Simulation summary

[optB88-vdW] lanthanum nickel oxide (LaNiO₂) (P4/mmm): net spin moment = 0.0 Bohr magnetons per atom